At the r2SCAN+rVV10 level, the LaS(100) (Fm-3m)/TiN(100) (Fm-3m) interface shows an interface separation energy of 1.17 J/m^2, a shortest nearest-neighbor distance across the interface of 2.67 Å and a contact potential of -0.779 eV. At the r2SCAN+rVV10 with HSE06 band edges level, the GaSe/WSe2 vdW heterojunction shows an electron barrier from the bottom layer into the top layer of 0.167 eV. At the r2SCAN+rVV10 level, the Li3TaO4(010) (C2/c)/BaSnO3(100) (Pm-3m) interface, coincidence cell 2 shows an interface separation energy of 1.99 J/m^2, a shortest nearest-neighbor distance across the interface of 2.06 Å and an interface dipole of -0.0373 eV. At the r2SCAN+rVV10 level, the PaAs(100) (Fm-3m)/RbPrSe2(10-14) (R-3m) interface (remark: this method failed a lab check: work of separation) shows an interface separation energy of 0.720 J/m^2. According to r2SCAN+rVV10, the InGaAs2(112) (P-4m2) [zincblende (110)]/BaSnO3(110) (Pm-3m) interface, coincidence cell 3 has an interface separation energy of 1.31 J/m^2, a shortest nearest-neighbor distance across the interface of 1.93 Å and an interface dipole of 0.583 eV. At the r2SCAN+rVV10 level, the NdS2(100) (P2_1/c)/CuInSe2(110) (I-42d) interface shows an interface separation energy of 0.687 J/m^2, a shortest nearest-neighbor distance across the interface of 2.28 Å and an interface dipole of -0.0775 eV. According to r2SCAN+rVV10 with HSE06 band edges, IrF3(01-12) (R-3c) grown on Ca2Ge(001) (Pnma) has a hole barrier from the film into the substrate of -0.916 eV and an electron barrier from the substrate into the film of 1.62 eV. At the r2SCAN+rVV10 level, Si2Se [Cmcm, No. 63] shows a bulk elastic modulus of 40 GPa. At the r2SCAN+rVV10 level, the ZnS(100) (F-43m)/Cu2ZnSnS4(001) (I-4) interface, coincidence cell 2 shows an interface separation energy of 1.63 J/m^2, a shortest nearest-neighbor distance across the interface of 2.24 Å and an interface dipole of -0.0114 eV. According to r2SCAN, NbTi2O6 [P-31m, No. 162] has a mean atomic volume of 10.6 Å³/atom. At the r2SCAN+rVV10 level, the Tb2O2Te(101) (I4/mmm)/WSe2(0001) (P6_3/mmc) interface, coincidence cell 2 shows an interface separation energy of 0.496 J/m^2, a shortest nearest-neighbor distance across the interface of 3.10 Å and an interface dipole of -0.750 eV. According to r2SCAN+rVV10 with HSE06 band edges, P63/mmc CuS(0001) on I41/amd TiO2(101) (remark: this method failed a lab check: a barrier's change between two metals on one substrate) has a barrier height ΦBp of 3.41 eV. At the r2SCAN+rVV10 level, the Ba2PbO4(001) (I4/mmm)/BaSnO3(110) (Pm-3m) interface, coincidence cell 2 shows an interface separation energy of 0.705 J/m^2, a shortest nearest-neighbor distance across the interface of 2.60 Å and an interface dipole of -1.33 eV. At the r2SCAN+rVV10 level, the Nb3Au(100) (Pm-3n)/TiO2(112) (I4_1/amd) interface shows a shortest nearest-neighbor distance across the interface of 2.04 Å and an interface dipole of -1.42 eV. At the r2SCAN level, ZrHf2C3 [P-3m1, No. 164] shows a formation energy of -1.05 eV per atom. According to r2SCAN+rVV10 with HSE06 band edges, CuInS2(110) (I-42d) grown on SrTiO3(110) (Pm-3m) has a hole barrier from the film into the substrate of 2.23 eV and an electron barrier from the substrate into the film of 0.0878 eV. According to r2SCAN, chalcopyrite CdSiAs2 has a net magnetization of 0.00 μB/atom. At the r2SCAN+rVV10 with HSE06 band edges level, Cmc21 Si2N2O(110) on P42/mnm Bi2MgO6(101), fit 2 shows a hole barrier from the film into the substrate of -0.676 eV and an electron barrier from the substrate into the film of 4.91 eV. At the r2SCAN+rVV10 with HSE06 band edges level, AgAlSe2(110) (I-42d) grown on SnSe(010) (Cmcm), coincidence cell 2 shows a hole barrier from the film into the substrate of -1.07 eV and an electron barrier from the substrate into the film of 0.752 eV. According to a dielectric-dependent hybrid + spin-orbit coupling, the β-(Al0.125Ga0.875)2O3/β-Al0.75In0.25GaO3 heterojunction on β-Al0.5Ga1.5O3(001) has an electron barrier from the first layer into the second layer of 0.218 eV, a computed Eg(first layer) of 5.35 eV and a computed Eg(second layer) of 5.58 eV. At the r2SCAN+rVV10 level, the Ir4Si5(001) (P2_1/m)/YCuO2(11-20) (P6_3/mmc) interface, coincidence cell 2 shows a shortest nearest-neighbor distance across the interface of 1.69 Å and an interface dipole of 1.46 eV. At the r2SCAN+rVV10 level, the Ta2C(01-11) (P-3m1)/Ni2Si(100) (Pnma) interface shows an interface separation energy of 3.99 J/m^2, a shortest nearest-neighbor distance across the interface of 1.83 Å and a contact potential of -0.0156 eV. According to r2SCAN+rVV10, the Zr3GeO8(101) (I-42m)/BaSe(100) (Fm-3m) interface has an interface separation energy of 1.41 J/m^2, a shortest nearest-neighbor distance across the interface of 2.49 Å and an interface dipole of 0.379 eV. At the r2SCAN+rVV10 with HSE06 band edges level, P-4m2 InGaAs2(100) [zincblende (110)] on I-42d CuGaSe2(101) shows a hole barrier from the film into the substrate of 0.324 eV and an electron barrier from the substrate into the film of -0.481 eV.